First-principles data

rhombohedral lutetium bismuth oxide (LuBiO$_3$) in R3c, #161, (11-20) face, 8.8 Å film by HISS → conduction band minimum below the vacuum level 2.94 eV